scalar-relativistic ωB97M-V predicts that a neutral Zn atom interacting with a neutral Tc atom in vacuum (lowest electronic state found, relative to the separated-atom limit) (remark: not checked against measurements) has an interaction potential at an internuclear distance of 1.3 Å of 36.12 eV, an interaction potential at an internuclear distance of 1.4 Å of 23.88 eV, an interaction potential at an internuclear distance of 1.5 Å of 15.78 eV, an interaction potential at an internuclear distance of 1.6 Å of 10.18 eV, an interaction potential at an internuclear distance of 1.8 Å of 4.091 eV and an interaction potential at an internuclear distance of 2 Å of 1.555 eV.
scalar-relativistic MP2 gives a neutral Be atom interacting with a neutral Rh atom in vacuum (lowest electronic state found, relative to the separated-atom limit) (remark: not checked against measurements) an interaction potential at an internuclear distance of 1.5 Å of -0.910 eV and an interaction potential at an internuclear distance of 1.6 Å of -1.998 eV.
scalar-relativistic MP2 gives a neutral Ni atom interacting with a neutral Lu atom in vacuum (lowest electronic state found, relative to the separated-atom limit) (remark: not checked against measurements) an interaction potential at an internuclear distance of 0.3 Å of 10825.3 eV, an interaction potential at an internuclear distance of 0.35 Å of 7149.3 eV, an interaction potential at an internuclear distance of 0.8 Å of 376.3 eV and an interaction potential at an internuclear distance of 0.9 Å of 213.7 eV.
scalar-relativistic PBE0 predicts that a neutral Sb atom interacting with a neutral Ir atom in vacuum (lowest electronic state found, relative to the separated-atom limit) (remark: not checked against measurements) has an interaction potential at an internuclear distance of 0.9 Å of 491.2 eV and an interaction potential at an internuclear distance of 1 Å of 311.1 eV.
scalar-relativistic r2SCAN gives an isolated pair of neutral Al and Au atoms (lowest electronic state found, relative to the separate atoms) (remark: not checked against measurements) an interaction potential at an internuclear distance of 2 Å of -2.742 eV.
scalar-relativistic ωB97M-V predicts that a neutral N atom interacting with a neutral Mg atom in vacuum (lowest electronic state found, relative to the separated-atom limit) (remark: not checked against measurements) has an interaction potential at an internuclear distance of 0.3 Å of 917.9 eV, an interaction potential at an internuclear distance of 0.35 Å of 640.9 eV, an interaction potential at an internuclear distance of 0.4 Å of 455.2 eV, an interaction potential at an internuclear distance of 0.45 Å of 328.4 eV, an interaction potential at an internuclear distance of 0.5 Å of 240.7 eV and an interaction potential at an internuclear distance of 0.6 Å of 135.9 eV.
scalar-relativistic MP2 gives a neutral Al atom interacting with a neutral Te atom in vacuum (lowest electronic state found, relative to the separated-atom limit) (remark: not checked against measurements) an interaction potential at an internuclear distance of 2 Å of -1.811 eV and an interaction potential at an internuclear distance of 2.2 Å of -3.045 eV.
scalar-relativistic MP2 gives an isolated pair of neutral He and Ga atoms (lowest electronic state found, relative to the separate atoms) (remark: not checked against measurements) an interaction potential at an internuclear distance of 0.07 Å of 7600.3 eV, an interaction potential at an internuclear distance of 0.1 Å of 4461.0 eV, an interaction potential at an internuclear distance of 0.125 Å of 3120.2 eV, an interaction potential at an internuclear distance of 0.15 Å of 2281.5 eV, an interaction potential at an internuclear distance of 0.2 Å of 1313.4 eV and an interaction potential at an internuclear distance of 0.25 Å of 806.9 eV.
scalar-relativistic Hartree-Fock predicts that a neutral H atom interacting with a neutral N atom in vacuum (lowest electronic state found, relative to the separated-atom limit) (remark: not checked against measurements) has an interaction potential at an internuclear distance of 0.25 Å of 141.9 eV, an interaction potential at an internuclear distance of 0.3 Å of 96.28 eV, an interaction potential at an internuclear distance of 0.35 Å of 66.03 eV, an interaction potential at an internuclear distance of 0.4 Å of 45.38 eV, an interaction potential at an internuclear distance of 0.45 Å of 31.04 eV and an interaction potential at an internuclear distance of 0.5 Å of 20.95 eV.
scalar-relativistic LDA gives a neutral Cl atom interacting with a neutral Lu atom in vacuum (lowest electronic state found, relative to the separated-atom limit) (remark: not checked against measurements) an interaction potential at an internuclear distance of 1.3 Å of 32.44 eV, an interaction potential at an internuclear distance of 1.4 Å of 19.59 eV, an interaction potential at an internuclear distance of 1.5 Å of 10.85 eV, an interaction potential at an internuclear distance of 1.6 Å of 4.822 eV, an interaction potential at an internuclear distance of 1.8 Å of -2.136 eV and an interaction potential at an internuclear distance of 2 Å of -5.160 eV.
scalar-relativistic PBE0 gives a neutral Ne atom interacting with a neutral Ni atom in vacuum (lowest electronic state found, relative to the separated-atom limit) (remark: not checked against measurements) an interaction potential at an internuclear distance of 1 Å of 40.69 eV, an interaction potential at an internuclear distance of 1.1 Å of 24.31 eV, an interaction potential at an internuclear distance of 1.2 Å of 14.51 eV, an interaction potential at an internuclear distance of 1.3 Å of 8.778 eV, an interaction potential at an internuclear distance of 1.4 Å of 5.422 eV and an interaction potential at an internuclear distance of 1.5 Å of 3.413 eV.
scalar-relativistic Hartree-Fock gives an isolated pair of neutral Mn and As atoms (lowest electronic state found, relative to the separate atoms) (remark: not checked against measurements) an interaction potential at an internuclear distance of 0.25 Å of 8712.1 eV, an interaction potential at an internuclear distance of 0.3 Å of 5677.9 eV, an interaction potential at an internuclear distance of 0.35 Å of 3921.2 eV, an interaction potential at an internuclear distance of 0.4 Å of 2660.2 eV, an interaction potential at an internuclear distance of 0.45 Å of 1842.8 eV and an interaction potential at an internuclear distance of 0.5 Å of 1317.0 eV.
scalar-relativistic LDA predicts that a neutral N atom interacting with a neutral Hf atom in vacuum (lowest electronic state found, relative to the separated-atom limit) (remark: not checked against measurements; lacks spin-orbit coupling, which matters here) has an interaction potential at an internuclear distance of 0.8 Å of 128.0 eV, an interaction potential at an internuclear distance of 0.9 Å of 71.12 eV, an interaction potential at an internuclear distance of 1 Å of 38.15 eV, an interaction potential at an internuclear distance of 1.1 Å of 19.02 eV, an interaction potential at an internuclear distance of 1.2 Å of 7.585 eV and an interaction potential at an internuclear distance of 1.3 Å of 0.614 eV.
scalar-relativistic ωB97M-V predicts that an isolated pair of neutral Hf and Os atoms (lowest electronic state found, relative to the separate atoms) (remark: not checked against measurements) has an interaction potential at an internuclear distance of 0.45 Å of 7241.4 eV, an interaction potential at an internuclear distance of 0.5 Å of 5087.4 eV, an interaction potential at an internuclear distance of 0.6 Å of 2572.8 eV, an interaction potential at an internuclear distance of 0.7 Å of 1384.1 eV, an interaction potential at an internuclear distance of 0.8 Å of 779.4 eV and an interaction potential at an internuclear distance of 0.9 Å of 449.5 eV.
scalar-relativistic Hartree-Fock gives a neutral Ti atom interacting with a neutral In atom in vacuum (lowest electronic state found, relative to the separated-atom limit) (remark: not checked against measurements) an interaction potential at an internuclear distance of 1.2 Å of 71.86 eV, an interaction potential at an internuclear distance of 1.3 Å of 49.79 eV, an interaction potential at an internuclear distance of 1.4 Å of 34.82 eV, an interaction potential at an internuclear distance of 1.5 Å of 24.68 eV, an interaction potential at an internuclear distance of 1.6 Å of 17.52 eV and an interaction potential at an internuclear distance of 1.8 Å of 8.650 eV.
scalar-relativistic ωB97M-V predicts that a neutral Zr atom interacting with a neutral Hg atom in vacuum (lowest electronic state found, relative to the separated-atom limit) (remark: not checked against measurements) has an interaction potential at an internuclear distance of 1.4 Å of 50.17 eV, an interaction potential at an internuclear distance of 1.5 Å of 34.28 eV, an interaction potential at an internuclear distance of 1.6 Å of 23.54 eV, an interaction potential at an internuclear distance of 1.8 Å of 11.19 eV, an interaction potential at an internuclear distance of 2 Å of 5.209 eV and an interaction potential at an internuclear distance of 2.2 Å of 2.281 eV.
scalar-relativistic r2SCAN predicts that an isolated pair of neutral Ta and Re atoms (lowest electronic state found, relative to the separate atoms) (remark: not checked against measurements; lacks spin-orbit coupling, which matters here) has an interaction potential at an internuclear distance of 1.8 Å of -2.504 eV and an interaction potential at an internuclear distance of 2 Å of -4.226 eV.
scalar-relativistic PBE0 gives a neutral F atom interacting with a neutral Ca atom in vacuum (lowest electronic state found, relative to the separated-atom limit) (remark: not checked against measurements) an interaction potential at an internuclear distance of 1.5 Å of -2.339 eV and an interaction potential at an internuclear distance of 1.6 Å of -4.010 eV.
scalar-relativistic MP2 gives a neutral Cs atom interacting with a neutral Os atom in vacuum (lowest electronic state found, relative to the separated-atom limit) (remark: not checked against measurements) an interaction potential at an internuclear distance of 0.45 Å of 6115.2 eV, an interaction potential at an internuclear distance of 0.5 Å of 4405.9 eV, an interaction potential at an internuclear distance of 0.6 Å of 2452.4 eV, an interaction potential at an internuclear distance of 0.7 Å of 1418.1 eV, an interaction potential at an internuclear distance of 0.8 Å of 845.7 eV and an interaction potential at an internuclear distance of 0.9 Å of 525.7 eV.
scalar-relativistic PBE0 predicts that an isolated pair of neutral Cl and Ar atoms (lowest electronic state found, relative to the separate atoms) (remark: not checked against measurements) has an interaction potential at an internuclear distance of 1.6 Å of 9.042 eV, an interaction potential at an internuclear distance of 1.8 Å of 4.416 eV, an interaction potential at an internuclear distance of 2 Å of 2.058 eV, an interaction potential at an internuclear distance of 2.2 Å of 0.907 eV, an interaction potential at an internuclear distance of 2.4 Å of 0.375 eV and an interaction potential at an internuclear distance of 2.6 Å of 0.143 eV.
scalar-relativistic Hartree-Fock gives a neutral Ba atom interacting with a neutral Os atom in vacuum (lowest electronic state found, relative to the separated-atom limit) (remark: not checked against measurements) an interaction potential at an internuclear distance of 0.9 Å of 533.4 eV, an interaction potential at an internuclear distance of 1 Å of 337.5 eV and an interaction potential at an internuclear distance of 1.1 Å of 214.3 eV.
scalar-relativistic CCSD(T) gives a neutral C atom interacting with a neutral Br atom in vacuum (lowest electronic state found, relative to the separated-atom limit) (remark: not checked against measurements) an interaction potential at an internuclear distance of 0.125 Å of 9936.8 eV, an interaction potential at an internuclear distance of 0.15 Å of 7158.0 eV, an interaction potential at an internuclear distance of 0.2 Å of 4099.3 eV, an interaction potential at an internuclear distance of 0.25 Å of 2613.1 eV, an interaction potential at an internuclear distance of 0.3 Å of 1792.6 eV and an interaction potential at an internuclear distance of 0.35 Å of 1246.4 eV.
scalar-relativistic ωB97M-V gives a neutral Li atom interacting with a neutral Be atom in vacuum (lowest electronic state found, relative to the separated-atom limit) (remark: not checked against measurements) an interaction potential at an internuclear distance of 1.2 Å of 5.800 eV, an interaction potential at an internuclear distance of 1.3 Å of 4.422 eV, an interaction potential at an internuclear distance of 1.4 Å of 3.299 eV, an interaction potential at an internuclear distance of 1.5 Å of 2.410 eV, an interaction potential at an internuclear distance of 1.6 Å of 1.727 eV and an interaction potential at an internuclear distance of 1.8 Å of 0.853 eV.
scalar-relativistic LDA predicts that a neutral Co atom interacting with a neutral Lu atom in vacuum (lowest electronic state found, relative to the separated-atom limit) (remark: not checked against measurements) has an interaction potential at an internuclear distance of 0.7 Å of 661.9 eV, an interaction potential at an internuclear distance of 0.8 Å of 362.0 eV, an interaction potential at an internuclear distance of 0.9 Å of 203.3 eV, an interaction potential at an internuclear distance of 1 Å of 116.5 eV, an interaction potential at an internuclear distance of 1.1 Å of 66.58 eV and an interaction potential at an internuclear distance of 1.2 Å of 36.84 eV.